DFT results

crystal & symmetry & system & method & remark & result \\
\hline
Sr4Ti4O11 & Amm2 & (111) surface, ending in Sr2O5 over 2 Ti & DFT (r2SCAN) & - & WF 2.92 eV \\
LiNb3O8 & Cmcm & interstitial Nb & hybrid DFT (HSE06) & - & trap level Et − Ev (+4/+5) 2.85 eV; trap depth Ec − Et (+4/+5) 1.30 eV; trap level Et − Ev (+3/+4) 3.48 eV; trap depth Ec − Et (+3/+4) 0.67 eV; trap level Et − Ev (+2/+3) 3.86 eV; trap depth Ec − Et (+2/+3) 0.29 eV \\
bixbyite scandium oxide & Ia-3, No. 206 & migration of the Ca interstitial, doubly positive & hybrid DFT (HSE06) & - & 3D migration barrier 2.25 eV \\
Ag₂CdZn₃Ga₂S₈ & P1, No. 1 & (010)-oriented surface, outermost layer S, subsurface Ag, from the bulk band edges & hybrid DFT (HSE06) & - & CBM depth below vacuum 4.05 eV \\
AgVP₂Se₆ & P1, No. 1 & (001)-oriented surface, outermost layer Se, subsurface 2 Se, from the bulk band edges & r2SCAN+rVV10 & - & ionization potential 5.53 eV \\
CsKZrS₃ & C2/c, No. 15 & K-on-Zr antisite (K_{Zr}) & r2SCAN+rVV10 with HSE06 band edges & further charges may be stable & trap level Et − Ev (+1/+3) 0.78 eV; trap depth Ec − Et (+1/+3) 2.21 eV; trap level Et − Ev (−1/+1) 1.25 eV; trap depth Ec − Et (−1/+1) 1.75 eV \\
wurtzite gallium nitride & - & N-on-Ga antisite (N_{Ga}), growth conditions most conducive to defect formation & r2SCAN with HSE06 band edges & - & formation energy (charge +2, Fermi level at VBM) 6.52 eV; formation energy (charge +1, Fermi level at VBM) 7.26 eV; formation energy (charge 0, Fermi level at VBM) 9.21 eV \\
Hg₃CdS₄ & I-42m, No. 121 & Cd monovacancy (V_{Cd}), growth conditions most conducive to defect formation & r2SCAN+rVV10 with HSE06 band edges & further charges may be stable & formation energy with the Fermi level at midgap 1.19 eV \\
Lu₀.₂₅Tb₀.₇₅VO₄ & I4₁/amd, No. 141 & random alloy & DFT (r2SCAN) & - & average volume per atom 13.3 A^3/atom \\
Ir₃Ge₇ & Im-3m, No. 229 & dilute Ga solute & DFT (r2SCAN) & it replaces Ge; with a chemical potential of 0.0 eV for the replaced atom & dissolution energy from the elemental solute -0.69 eV \\
GdV0.25Al0.75O3 & Pnma & random alloy & r2SCAN+U & - & formation energy per atom -3.55 eV atom⁻¹ \\
Cu3PSe4 & Pmn21 & (100) surface, ending in half a plane of Cu2Se2 over CuPSe2, from the bulk band edges & DFT (r2SCAN) & - & CBM depth below vacuum 5.08 eV \\
zinc blende gallium arsenide & F-43m, No. 216 & complex of a Cu dopant on a Ga site and a Sn dopant on a Ga site (Cu_{Ga}–Sn_{Ga}) & hybrid DFT (HSE06) & - & Eb (p-type limit, EF = Ev, positive = bound) 0.19 eV; Eb (EF = Ev + Eg/2, positive = bound) 0.60 eV; Eb (n-type limit, EF = Ec, positive = bound) 0.60 eV; Eb (neutral defects, positive = bound) 1.54 eV \\
Ga₄Sb₃As & P-43m, No. 215 & C dopant on a Sb site (C_{Sb}) & r2SCAN+rVV10 with HSE06 band edges & - & acceptor ionization energy (−1/0) 0.02 eV; trap depth Ec − Et (−1/0) 0.45 eV \\
alpha-alumina & - & complex of a Ge dopant on an Al site and a La dopant on an Al site (Ge_{Al}–La_{Al}) & hybrid DFT (HSE06) & - & Eb (p-type limit, EF = Ev, positive = bound) -0.30 eV; Eb (EF = Ev + Eg/2, positive = bound) 0.32 eV; Eb (neutral defects, positive = bound) 0.13 eV \\
YMn₈Fe₄ & Cm, No. 8 & (20-1)-oriented surface, outermost layer YFe₂, subsurface 2 Mn, Mn and Mn & DFT (r2SCAN) & - & WF 3.48 eV \\
TaRhGe & Pnma, No. 62 & neutral Rh monovacancy (V_{Rh}), Rh-rich growth conditions & DFT (r2SCAN) & - & ΔEf 1.93 eV \\
CuAl2AsSe2 & I-4m2 & (100) surface, ending in CuAl2AsSe2 over CuAl2AsSe2, from the bulk band edges & hybrid DFT (HSE06) & - & ionization potential 5.67 eV \\
L12 Ni₃Ge & - & (111)-oriented surface, outermost layer Ni₃Ge, subsurface Ni₃Ge & DFT (r2SCAN) & - & WF 4.91 eV \\
Rh2O3(III)-type indium oxide & - & (001)-oriented surface, outermost layer O, subsurface In and O & DFT (r2SCAN) & - & calculated electronic band gap of the surface 1.32 eV \\
Mg₂.₈₃₃Sn₀.₁₆₇N₂ & Ia-3, No. 206 & random alloy & hybrid DFT (HSE06) & The cell didn't keep the structure that is given, since the atoms of one kind of site moved 0.27 Å together, so its values are those of a distorted form & calculated energy band gap 1.20 eV \\
TaSe₄ & P4/mcc, No. 124 & (210)-oriented surface, outermost layer Se, subsurface Se, Se and Se & DFT (r2SCAN) & - & WF 4.47 eV \\
Ni₂.₂₅Ag₀.₇₅Pt & Pm-3m, No. 221 & random alloy & DFT (r2SCAN) & - & average volume per atom 13.2 A^3/atom \\
Ca₃Al₂N₄ & C2/c, No. 15 & (110)-oriented surface, outermost layer Ca, subsurface N, from the bulk band edges & DFT (r2SCAN) & - & CBM depth below vacuum 0.26 eV \\